Computed values

Formula, Space group, Case, Theory, Remark, Result
orthorhombic ZrSi2, "Cmcm, orthorhombic", "Re solute, chemical potentials bounded by the elemental phases or spontaneous vacancy formation, competing compounds not considered", RPBE on r²SCAN geometries, not checked against measurements, "equilibrium activation energy of diffusion as an interstitial, from its most stable site (Zr-rich) 3.51 eV; equilibrium activation energy of diffusion as an interstitial, from its most stable site (Si-rich) 3.51 eV"
hexagonal Ti, "P63/mmc, hexagonal", Fe solute, PBEsol on r²SCAN geometries, the same calculation in r2SCAN missed its lab check, "equilibrium activation energy of diffusion as an interstitial, from its most stable site 0.61 eV"
HfC, Fm-3m, "dissolved Ge, rich limits set by the pure elements or spontaneous vacancies, ignoring other compounds", r2SCAN, not checked against measurements, "equilibrium activation energy of diffusion as an interstitial, from its most stable site (Hf-rich) 7.67 eV; equilibrium activation energy of diffusion as an interstitial, from its most stable site (C-rich) 6.22 eV"
NbC, Fm-3m, "dissolved Ge, rich limits set by the pure elements or spontaneous vacancies, ignoring other compounds", optB86b-vdW on r²SCAN geometries, not checked against measurements; this route is in doubt, "equilibrium activation energy of diffusion as an interstitial, from its most stable site (Nb-rich) 7.83 eV; equilibrium activation energy of diffusion as an interstitial, from its most stable site (C-rich) 7.96 eV"
hexagonal VN, "P-6m2, hexagonal", "Fe solute, chemical potentials bounded by the elemental phases or spontaneous vacancy formation, competing compounds not considered", PBEsol on r²SCAN geometries, not checked against measurements, "equilibrium activation energy of diffusion as an interstitial, from its most stable site (V-rich) 6.93 eV; equilibrium activation energy of diffusion as an interstitial, from its most stable site (N-rich) 9.69 eV"
IrSi, Pnma, "dissolved Ru, rich limits set by the pure elements or spontaneous vacancies, ignoring other compounds", RPBE on r²SCAN geometries, not checked against measurements, "equilibrium activation energy of diffusion as an interstitial, from its most stable site (Ir-rich) 3.53 eV; equilibrium activation energy of diffusion as an interstitial, from its most stable site (Si-rich) 4.86 eV"
tetragonal Ti2N, "P42/mnm, tetragonal", "Sb solute, chemical potentials bounded by the elemental phases or spontaneous vacancy formation, competing compounds not considered", RPBE on r²SCAN geometries, not checked against measurements, "equilibrium activation energy of diffusion as an interstitial, from its most stable site (Ti-rich) 2.19 eV; equilibrium activation energy of diffusion as an interstitial, from its most stable site (N-rich) 3.97 eV"
hexagonal TaN, "P-62m, hexagonal", "Os solute, chemical potentials bounded by the elemental phases or spontaneous vacancy formation, competing compounds not considered", RPBE on r²SCAN geometries, not checked against measurements; may not be converged with the cell's size; this route is in doubt, "equilibrium activation energy of diffusion as an interstitial, from its most stable site (Ta-rich) 7.09 eV; equilibrium activation energy of diffusion as an interstitial, from its most stable site (N-rich) 9.06 eV"